DFT results

Ac2Au3Al4Ge in P-4m2 / r²SCAN / ρλ along the worst axis 33.1 ×10⁻¹⁶ Ω m²